When ordered Mg0.25Zn0.75S0.75Te0.25 [P3m1, trigonal] is calculated with LAK, the mh* (harmonic average over directions) is 0.342 m₀.
We ran TPSS on wurtzite CdS [P63mc] and found that its mh* (harmonic average over directions) is 0.393 m₀. In the lab, it shows a hole mass of 0.8 m_e (300 K).
We ran DFT-LDA on ordered Cd0.25Mg0.5Zn0.25S0.75Se0.25 [Cm, monoclinic] (+2.4% biaxial strain in the (001) plane, other dimensions held) and found that its mh* (harmonic average over directions) is 0.403 m₀, its ΔE vs. the undeformed cell is 10.50 meV per atom and its mean in-plane stress σ∥ (positive = tensile) is 2.947 GPa.
When a sheet of PbSe (+2.4% biaxial strain in its plane) is calculated with r2SCAN meta-GGA, the mh* (harmonic average over directions) is 0.174 m₀, the ΔE vs. the undeformed cell is 12.08 meV per atom and the average in-plane stress (tensile positive) is 1.599 N/m.
When Sn3SrBa2O9 [P4/mmm, tetragonal] (on the lattice of Ba2SrTi3O9) is calculated with GGA-PBEsol (remark: doubtful), the mh* (harmonic average over directions) is 1.282 m₀.
We ran revPBE on ordered Sc0.5In0.5N [P3m1, trigonal] (at 5 GPa) (remark: doubtful) and found that its mh* (harmonic average over directions) is 1.356 m₀.
When Na2H6SeSO10 [P1, triclinic] is calculated with rev-vdW-DF2 (remark: doubtful), the mh* (harmonic average over directions) is 7.978 m₀.
We ran GLLB-SC on ordered Mg0.25Cd0.5Zn0.25Te [Pm, monoclinic] and found that its mh* (harmonic average over directions) is 0.282 m₀.
When ordered Al0.5Ga0.5N [P3m1, trigonal] is calculated with GGA-PBEsol, the mh* (harmonic average over directions) is 0.686 m₀.
When HfSi4C5 [R3m] is calculated with GFN1-xTB (tight binding) (remark: doubtful), the mh* (harmonic average over directions) is 2.045 m₀.
We ran GGA-PBEsol on griceite (lithium fluoride) (at 10 GPa) (remark: doubtful) and found that its mh* (harmonic average over directions) is 2.192 m₀.
We ran GGA-PBE on B6Sb [R-3m, rhombohedral] and found that its mh* (harmonic average over directions) is 0.527 m₀, its G_VRH is 136.0 GPa, its VRH-averaged elastic modulus E is 317.8 GPa, its C11 is 375.7 GPa and its C12 is 104.8 GPa.